{"compound": "Li/Ga co-substituted wurtzite ZnO with cation-site fractions of 16.7% Li and 16.7% Ga", "system": "zero stress, one Zn32Li8Ga8O48 special quasirandom structure (SQS)", "method": "DFT-HSE06", "remark": "not checked against measurements", "thickness-extensional coupling factor squared, k_t² [%]": 8.0}
{"compound": "wurtzite AlN doped with 8.33% Fe on the cation sites", "system": "zero stress, one Al44Fe4N48 special quasirandom structure (SQS)", "method": "DFT-HSE06", "remark": "the same calculation in r2SCAN+rVV10 missed its lab check", "thickness-extensional coupling factor squared, k_t² [%]": 6.5}